We ran HISS on H at an O vacancy near the interface of SiO$_{2}$ with the polar faces of 4H-SiC (5.0 Å from interface 1 on the amorphous SiO$_{2}$ side, Si-face (0001) 4H-SiC/SiO$_{2}$ interface) (remark: one site in one model; a metastable level in HSE06; the passivant doesn't stay bonded at the defect; its depth differs with its charge; the same calculation in HSE06 missed its lab check) and found that its (+3/+2) charge transition level above the VBM of 4H-SiC is 0.61 eV.